Within PBEsol, WSiGe [P3_212, #153] (under uniaxial strain of -0.75% in the [0001] direction) (remark: without LO-TO splitting) is found to have a maximum zone-center phonon frequency (no LO-TO splitting) of 368 cm^-1.